First-principles data

| crystal | symmetry | functional | remark | bulk over shear modulus | longitudinal sound speed [km/s] | transverse sound speed [km/s] | mean sound speed [km/s] | Debye temperature [K] | minimum lattice thermal conductivity [W/(m K)] |
|---|---|---|---|---|---|---|---|---|---|
| C9H10N4O | P-1 | r2SCAN+rVV10 | - | 3.06 | 3.94 | 1.88 | 2.11 | 299 | 0.97 |
| Y4ZnSe2S | P2/m | r²SCAN | metallic, and in good metals electrons carry most of the heat | 1.68 | 4.99 | 2.87 | 3.19 | 331 | 0.73 |
| NiPd4In | C2/m | r²SCAN | metallic, and in good metals electrons carry most of the heat | 3.54 | 4.52 | 2.05 | 2.31 | 279 | 0.79 |
| ScV3O9 | C2/c | r²SCAN | - | 1.44 | 4.97 | 2.98 | 3.30 | 386 | 0.94 |
| Sr7In3O2 | Cmmm | r²SCAN | metallic, and in good metals electrons carry most of the heat | 1.46 | 4.00 | 2.39 | 2.65 | 258 | 0.52 |
| La5RuAg4 | P4/mmm | r²SCAN | metallic, and in good metals electrons carry most of the heat | 4.85 | 3.09 | 1.24 | 1.41 | 140 | 0.35 |
| BaMg2Au2Ga2 | R-3m | r²SCAN | metallic, and in good metals electrons carry most of the heat | 2.59 | 3.47 | 1.75 | 1.96 | 205 | 0.48 |
| MnCu5Ga2 | P4/mmm | r²SCAN | metallic, and in good metals electrons carry most of the heat | 3.36 | 4.75 | 2.19 | 2.47 | 316 | 0.94 |